Within r²SCAN, CeCrB4 (Pbam) is found to have an electronic density of states at the Fermi level N(EF) of 0.62 per eV per atom.